Calculated properties

At the r2SCAN+rVV10 level, the band of the rock of NH2 bonded to Si (one mode per cell) at the reacting site after the step N-H* + SiH3(NiPr2) → N-SiH3* + HNiPr2 on β-Si3N4(0001) (NH2: 6.0 nm⁻², NH: 6.0 nm⁻²) (1.5 nm² surface cell) (remark: such values missed their lab check in r2SCAN+rVV10; the product may have lower forms) shows a harmonic vibrational frequency upon H-to-D isotopic substitution of 716 1/cm.
At the r2SCAN+rVV10 level, the etch step (*Si)2GeCl2 → the surface without it + GeCl2(g) (GeCl2 leaving; once the site has reacted with 1 HCl) on Si0.5Ge0.5(100)-2×1 with one Cl saturating the dangling bond of each dimer atom (at the Ge that starts bonded to Cl at 2.17, Cl at 2.19, Si at 2.41 and Si at 2.43 Å, whose 2.43 Å bond breaks, whose 2.41 Å bond breaks, 1.22 nm² cell) (remark: not checked against measurements; includes the strain of a crowded layer; one random arrangement of the alloy) shows a ΔEr with products still adsorbed of 1.56 eV.
At the RPBE//rev-vdW-DF2 level, the reaction Si(CH3)2(CHCH2)* → Si(CH3)(CHCH2)* + CH3* on Al/Cu-terminated η2-CuAl(001) (axes b < c < a) (remark: not checked against measurements) shows a ΔE_rxn (species adsorbed separately) of 0.18 eV.
According to DFT-HSE06, Be at the Ga position neighboring Zr at the Ga position in monoclinic Ga2O3 (charge +1, spin 1/2, on the Ga site with 4 O at a mean 1.84 Å and the Ga site with 6 O at a mean 2.00 Å, about C1 symmetry, nucleus: O with 1 Be at 1.60 Å and 2 Ga at 1.83 to 1.94 Å, 2.66 Å from the atom with the most spin) has a principal component of A(¹⁷O) with the smallest absolute value of 1.01 MHz, an oxygen-17 hyperfine interaction tensor eigenvalue with the middle absolute value of 1.20 MHz, a largest-magnitude principal value of the ¹⁷O hyperfine tensor of -12.0 MHz and a core-polarization contribution to the ¹⁷O isotropic hyperfine coupling constant of 3.43 MHz.
At the HISS level, W on Hf's site in HfO2 (Pca21) (net spin 1 μB at charge +1 and 2 μB at charge 0) (remark: such barriers missed their lab check, and real ones can be far lower) shows an electron capture barrier Eb (classical, CCD, initial charge state q = +1) of 1.06 eV, a Marcus barrier for electron capture in charge state +1 of 1.04 eV and a Marcus barrier for hole capture in charge state 0 of 1.94 eV.
At the DD-PBE0 on HSE06 geometries level, Hf at the Zr position neighboring Ti at the Zr position in monoclinic ZrO2 (charge -2, spin 1, about C1 symmetry, nucleus: Zr with 7 O at 1.98 to 2.32 Å, 3.93 Å from the atom with the most spin) (remark: hardly checked against measurements for such a metal; the isotropic part lacks core polarization) shows an axial hyperfine parameter b of ⁹¹Zr (defined by A∥ = a + 2b) of 0.40 MHz.
According to r2SCAN with semicore states, an O atom (bonded to 2 In and 2 Zn at 1.90 to 2.42 Å) in amorphous mixed oxide of indium, gallium and zinc in the atomic proportions 3:2:1 (melt-quench model no. 7, without defects) (remark: such values missed their lab check; a learned potential made the glass; the sign means little, as η is near 1) has a ¹⁷O quadrupolar coupling constant C_Q of -2.41 MHz.
At the DFT-HSE06 level, substitutional C neighboring substitutional N in diamond cubic Si (Fd-3m) (total magnetization (μB): 1 for q = 0, 0 for q = -1) (remark: such values missed their lab check) shows an E_rel (q = 0, from the q = -1 geometry) of 0.12 eV, a SHR in charge state 0, from the geometry of charge state -1 of 3.3, an effective phonon frequency ħΩ for charge state 0 in the 0/-1 configuration coordinate diagram of 36 meV, an E_rel (q = -1, from the q = 0 geometry) of 0.12 eV, a SHR in charge state -1, from the geometry of charge state 0 of 3.2 and an effective phonon frequency ħΩ for charge state -1 in the 0/-1 configuration coordinate diagram of 37 meV.
According to LAK on r2SCAN geometries, an O atom (bonded to 3 Ga; 2.86 Å from the defect) at an O vacancy with one H 2.6 Å away (charge -1; as H on metal; the missing O was bonded to 3 Ga; the metals nearest to the vacant site are Ga at 1.4 Å, Ga at 1.6 Å, Ga at 2.2 Å, Ga at 3.4 Å and Zn at 3.4 Å) in amorphous GaZnO_x (Ga/Zn = 2/1) (remark: such values missed their lab check; a learned potential made the glass; metals trap two of the electrons) has a ¹⁷O quadrupolar coupling constant C_Q of 5.06 MHz.
At the DFT-r2SCAN level, a Ga vacancy near the interface of an Al2O3 layer on an In0.5Ga0.5As(110) substrate (depth 5.0 Å into In0.5Ga0.5As from interface 1 (top In0.5Ga0.5As(110)/Al2O3 interface), bonded to 4 As) (remark: one site in one model; shallow levels aren't counted; the defect moves or rebonds away from this site) shows a thermodynamically stable charge state for all Fermi levels in the In0.5Ga0.5As gap of 1 e.
At the r2SCAN-D4/SMD//B3LYP-D4 level, Si–H bond scission in SiH2(OH)-H by F⁻(aq) (plus 3 explicit H2O, etchant conc. 1 M, proceeding associatively) (remark: this method missed its lab check; no saddle was found, so a constrained structure stands in for it; in ωB97M-V/SMD it lies below a neighboring minimum, so is no barrier from that side) shows a relative free energy of TS2 at 25 °C (Si-H cleavage, separated reactants taken as zero) of 65.8 kJ mol⁻¹.
At the HSE06 on r2SCAN geometries level, an O atom (bonded to 1 In and 2 Ga; 3.55 Å from the defect) at an O vacancy (charge +2; the missing O was bonded to 1 In and 2 Ga; nearest metals Ga at 2.1 Å, Ga at 2.2 Å, In at 2.8 Å, In at 3.4 Å and In at 3.5 Å) in amorphous mixed oxide of indium, gallium and zinc in the atomic proportions 3:1:1 (remark: such values missed their lab check; a learned potential made the glass) shows a ¹⁷O quadrupolar coupling constant C_Q of 5.61 MHz.